First-principles data

1. spinel ZnIn2O4 [Fd-3m]: AM05 K<sub>0</sub> 146 GPa
2. CoMnSb<sub>4</sub> [P2/m]: PBEsol K<sub>0</sub> 91 GPa
3. WTaCN [Pmm2]: PET-OMAD-S (machine-learned potential) K<sub>0</sub> 342 GPa
4. GaAlNAs [Pm]: PBEsol K<sub>0</sub> 112 GPa
5. Al<sub>2</sub>GaInO<sub>6</sub> [Cm]: MACE-MPA-0 (machine-learned potential) K<sub>0</sub> 152 GPa
6. SnCuAg<sub>2</sub> [P2<sub>1</sub>/m]: PET-MAD-S 1.6 (machine-learned potential) K<sub>0</sub> 88 GPa
7. SnPb<sub>4</sub>MgSe<sub>2</sub>S<sub>4</sub> [Pm]: PET-OMAD-S (machine-learned potential) K<sub>0</sub> 53 GPa
8. SnSiGeN<sub>4</sub> [Pm]: PET-MAD-S 1.6 (machine-learned potential) K<sub>0</sub> 149 GPa
9. Zn<sub>3</sub>MgO<sub>4</sub> [Pm-3m]: rigid-ion Morse (force field) K<sub>0</sub> 184 GPa
10. MgZnO2 [R3m]: SevenNet-l3i5 (machine-learned potential) K<sub>0</sub> 122 GPa
11. Ga<sub>5</sub>PAs<sub>2</sub>Sb<sub>2</sub> [Imm2]: PBE K<sub>0</sub> 55 GPa
12. In<sub>2</sub>SeS [R3m]: SevenNet-0+D3(BJ) (machine-learned potential) K<sub>0</sub> 29 GPa
13. Li<sub>3</sub>PSe<sub>3</sub>S [Cm]: PET-OMat-S+D3(BJ) (machine-learned potential) K<sub>0</sub> 33 GPa
14. Bi<sub>2</sub>Sb<sub>2</sub>Se<sub>3</sub>Te<sub>3</sub> [Pm]: PBE+D3(BJ) K<sub>0</sub> 42 GPa
15. Hf<sub>4</sub>C<sub>3</sub>N [Pm-3m]: CHGNet 0.3.0 (machine-learned potential) K<sub>0</sub> 273 GPa
16. SnSiO<sub>4</sub> [I4<sub>1</sub>md]: PBEsol K<sub>0</sub> 216 GPa
17. Al<sub>3</sub>In<sub>2</sub>As<sub>4</sub>Sb [Cm]: PBE K<sub>0</sub> 55 GPa
18. BiRbO<sub>3</sub> [Pm-3m]: MACE-MPA-0 (machine-learned potential) K<sub>0</sub> 71 GPa
19. Cd₆SeSTe₄ [Cm, #8]: PET-OMat-S (machine-learned potential) K<sub>0</sub> 38 GPa
20. Cu4SO [P-43m]: PBE K<sub>0</sub> 86 GPa
21. Sn<sub>2</sub>Cd<sub>2</sub>As<sub>3</sub>P [C2]: PET-OMat-S (machine-learned potential) K<sub>0</sub> 48 GPa
22. AlZnMn<sub>2</sub> [P4/mmm]: MACE-MPA-0 (machine-learned potential) K<sub>0</sub> 133 GPa
23. W<sub>2</sub>VSi<sub>6</sub> [C2/m]: MACE-MPA-0 (machine-learned potential) K<sub>0</sub> 258 GPa
24. InScN<sub>2</sub> [P3m1]: PBEsol K<sub>0</sub> 139 GPa